Computed values

crystal; space group; method; average volume per atom [Å³ per atom]
LiZn₂BS₄; Pmc2₁, #26; hybrid DFT (HSE06); 17.4